formula & space group & case & functional & remark & result \\
\hline
tetragonal strontium titanium trioxide & I4/mcm & Ir_Ti center, charge +2, spin 3/2, about C1 symmetry, nucleus: Sr with 12 O at 2.66 to 2.83 Å, 3.37 Å from the atom with the most spin & DFT-HSE06 & some of the distortion may be the host's own; the isotropic part lacks core polarization & isotropic ⁸⁷Sr hyperfine coupling constant -0.90 MHz; dipolar hyperfine coupling constant T of ⁸⁷Sr (A∥ = a_iso + 2T) -0.17 MHz \\
adsorption system of Cl2 on hydroxylated HfO2(001) (monoclinic phase), 7.6 bridging OH nm^-2 & - & coverage 0.95 per nm², intact & r²SCAN+rVV10 & - & total Bader charge summed over the adsorbate atoms, net of nuclear charge -0.14 e; VL shift upon adsorption 0.14 eV \\
short-circuited TiN(111)/Al0.67Sc0.33N(0001)/TiN(111) capacitor with a wurtzite film and Ti-terminated electrodes & - & 8 cation planes thick, ordered alloy with zigzag chains of the rarer cation, rock-salt TiN strained to fit the film, abrupt single-domain model, with Mo in place of the metal of the electrode's first plane at its top interface, polarized away from the top interface & r²SCAN+rVV10 & the same calculation in HSE06 missed its lab check; the electrode is strained by up to 5.6%; an electrode reconstructed & electron injection barrier at the electrode from which the polarization points away 0.88 eV; Schottky barrier for electrons Φ_Bn (P toward the contact) 1.70 eV; hole SBH at the interface on the tail side of the polarization vector 2.48 eV; hole injection barrier at the electrode to which the polarization points 1.66 eV \\
NiSi & Pnma & randomly placed Mo atoms on Ni sites, 12.0 per 100 lattice sites, or 24% of the Ni sites, atoms at rest, averaged over directions & LDA + Kubo-Greenwood on PBEsol geometries & a cell changed shape, which a film might not allow & residual resistivity ρ_0 206 uOhm cm; ρ_res/c (c = defect concentration) 17 μΩ cm per % of sites \\
model 2 of the a-HfO2/a-SiO2 interface with a nearby O vacancy and added F & - & 0.3 Å into the amorphous HfO2 from interface 1 & DFT-HSE06 & one site in one model; not checked against measurements & F dissociation energy to interstitial F 5.5 Å into a-SiO2, E_F at the CBM of a-HfO2 -1.08 eV \\
2D In2Se3 (monolayer, structure type α-In2Se3) & - & at +2% biaxial strain, in a form with sixfold metals and the middle anion off-centre, on the polar form's lattice & DFT (LDA) & not checked against measurements & total energy referenced to the polar state 33.31 meV per 5-atom cell \\
cubic Ag (metallic silver) & Fm-3m & substitutional S solute on the Ag site at a coherent (111) twin boundary & PBEsol on rescaled r²SCAN geometries (VASP) & not checked against measurements & segregation energy at the site closest to the fault plane (negative = bound) -0.040 eV \\
excess chlorine atom in a-Ta50Si20N30 & - & mean over cells & r²SCAN on a learned potential's geometries & a learned potential made the glass; too high, as those sites weren't relaxed in DFT & median of the other sites' energies referenced to the most stable site 3.69 eV \\
SiH4(a) + I(a) → SiH3(a) + HI(a) reaction on the Si-terminated (10-11) slab of hexagonal MoSi2 & - & - & RPBE//rev-vdW-DF2 & not checked against measurements; the surface itself rearranges & reaction energy for separately adsorbed reactants and products 0.70 eV \\
bimolecular gas-phase exchange Ti(CH3)Cl3 + Zn(C2H5)2 → Ti(C2H5)Cl3 + Zn(C2H5)(CH3) & - & - & ωB97M-V//ωB97X-D3(BJ) & not checked against measurements & heat of reaction ΔH at 298 K -17.1 kJ/mol; Gibbs free energy change for the reaction at 100 °C and 1 bar -21.1 kJ/mol; Gibbs free energy change for the reaction at 200 °C and 1 bar -21.8 kJ/mol; Gibbs free energy change for the reaction at 300 °C and 1 bar -22.5 kJ/mol; Gibbs free energy change for the reaction at 400 °C and 1 bar -23.1 kJ/mol \\
amorphous InGaZnO_x (In/Ga/Zn molar ratio 4/1/1) & - & O atom (neighbours Zn at 1.95 Å (which has 4 O), Zn at 1.99 Å (4 O), In at 2.07 Å (5 O), In at 2.20 Å (6 O)), defect-free, quenched sample 6, 1 eV broadening, energy scale calibrated to ZnO's measured peak & r²SCAN with a full core hole & such values missed their lab check; a learned potential made the glass & oxygen K-edge XAS onset (0.25 Mb cross-section threshold) 532.21 eV; O K-edge XAS centroid (528–548 eV) 538.46 eV; 1st peak energy in O K-XANES (of 2 peaks) 535.1 eV; photon energy of O K-edge absorption peak 2 of 2 539.6 eV \\
amorphous InGaZnO4 (cooled at 270 K/ps) & - & O atom (neighbours Ga at 1.82 Å (which has 4 O), Ga at 1.88 Å (4 O), In at 2.28 Å (6 O); 2.59 Å from the defect) at an O vacancy (charge 0; the missing O was bonded to 2 In and 1 Ga; nearest metals In at 1.7 Å, In at 2.1 Å, Ga at 2.4 Å, Ga at 3.1 Å and Ga at 3.4 Å), 1 eV broadening, energy scale calibrated to ZnO's measured peak & LAK with a full core hole on r²SCAN geometries & such values missed their lab check; a learned potential made the glass; the structure isn't a minimum in HSE06 & oxygen K-edge XAS onset (0.25 Mb cross-section threshold) 532.22 eV; O K-edge XAS centroid (528–548 eV) 538.27 eV; 1st peak energy in O K-XANES (of 3 peaks) 534.5 eV; photon energy of O K-edge absorption peak 2 of 3 539.4 eV; photon energy at the 3rd of 3 O K-edge absorption maxima 546.3 eV \\